tantalum vanadium sulfide (TaV5S2) (Immm) by r²SCAN → interband part of Im ε(ω) at a photon energy of 3 eV 22, interband part of Im ε(ω) at a photon energy of 5 eV 10
protactinium neptunium oxide (Pa4NpO10) (R-3m) by r²SCAN → DOS at the Fermi level 0.36 per eV per atom